compound  symmetry  case  functional  remark  result  measured
Cd2ZnSTe2  P3m1  (11-20) surface, 6.5 Å film  PBE  -  electron affinity 3.60 eV  -
N2OSiTi  Cm, no. 8  F-for-O substitution (next to 2 Ti), 25% F  PBE  -  lattice constant a 5.337 Å; lattice constant b 9.635 Å; lattice constant c 5.236 Å; mean distance from the doped site to its 2 nearest neighbours 1.945 Å; change in volume per atom -0.251 %  -
BiCo3InS2  R-3m, no. 166  Ge-for-Bi substitution, 1 in 4  PBEsol  -  density of states within about 0.4 eV of the Fermi level 0.573 states/eV per atom; spin polarisation near the Fermi level 3.36 %; net spin moment of the cell 2.149 μB; largest spin moment on one atom 0.219 μB  -
wurtzite gallium(III) arsenide  -  (10-10) face, 3.5 Å film  HSE06@PBE  -  ionization potential 5.69 eV  GaAs (phase not stated): ionisation energy = 5.47 eV (photothreshold)
MgNiO2  R-3m, no. 166  neutral Ni vacancy defect, 28-atom cell  PBE  -  net spin moment of the cell 9.999 μB; largest spin moment on one atom 1.309 μB  -
vacancy-ordered double perovskite cesium tin(IV) chloride  Fm-3m, no. 225  (110) face, 14.6 Å film  PBEsol  -  mean distance to the nearest neighbour 2.695 Å; distance between the film's outermost nuclei 14.34 Å; shortest distance between two atoms 2.421 Å  -
In6SSe2Te3  -  2D sheet  PBE0@PBE  doubtful  ionization potential 6.35 eV  -
AgIn  P-6m2  (11-20) surface, 6.5 Å film  PBE  -  density of states within about 0.2 eV of the Fermi level 0.407 states/eV per atom  -
CN4Si2  P2_1/m, no. 11  (010) face, 5.5 Å film  PBE  -  ionization potential 6.00 eV  -
ordered HgTe0.5Se0.5  P-4m2, no. 115  neutral Hg on the Se site, 32-atom cell, from the pure elements  PBE  -  formation energy 1.56 eV  -
orthorhombic calcium chloride  Pnnm, no. 58  (010) face, 6.5 Å film  r2SCAN  -  electron affinity 2.04 eV  -
ordered Sr0.5Ca0.5SnO3  I-42m, no. 121  -  PBE  doubtful  hole mass (harmonic mean over directions) 1.604 m_e  -
CdCl2  P-4m2  In substituting for Cd, 1 in 8  LDA  -  calculated widest gap near the Fermi level 1.819 eV; calculated gap between filled and empty levels 0.000 eV  undoped CdCl2 (phase not stated): band gap = 6.7 eV (35 K, approximate, onset of interband transition above exciton peak, reflectance)
ordered ZrS1.5Se0.5  P3m1, no. 156  neutral Se vacancy defect, 24-atom cell, from the pure elements  PBE+D3(BJ)  -  formation energy 3.35 eV  -
lanthanum monoselenide (LaSe)  -  thin (110)-oriented layer, about 8 Å thick, with Y for the outermost La  PBEsol  -  work function 3.04 eV  -
HfZrTi2O8  P2  -  SevenNet-0 (machine-learned potential)  -  energy of mixing from HfTiO4 and ZrTiO4 in the P2/c structure 0.020 meV/atom  -
CsF6NaRbSc  F-43m, no. 216  -  PBEsol  -  mean electronic relative permittivity 2.311  -
Co3Cu  Pm-3m  -  MEAM (force field)  -  transverse speed of sound in a polycrystal 3.018 km/s; elastic Debye temperature 446.4 K  -
orthorhombic AIS  -  (100) face, 10.5 Å film  LDA  -  electron affinity 5.12 eV  -
LaO8Si2Ta  I-4m2, no. 119  -  revPBE  doubtful  mean electron effective mass 2.33 electron masses  -
rhodium monoboride (RhB)  P6_3/mmc, no. 194  -  PBE  -  density of states within about 0.2 eV of the Fermi level 0.129 states/eV per atom  -
ordered Al0.5Ga0.5BAs2  P-42m, no. 111  -  GW (G₀W₀@PBE)  -  calculated band gap 1.18 eV  -
AlB2-type MgB2  P6/mmm  (11-20) surface, 7.7 Å film  PBE  -  mean distance to the nearest neighbour 1.929 Å; distance between the film's outermost nuclei 6.413 Å; shortest distance between two atoms 1.582 Å  -
Ba2O6TaZr  P4/mmm, no. 123  -  optB88-vdW  -  density of states within about 0.4 eV of the Fermi level 0.189 states/eV per atom  -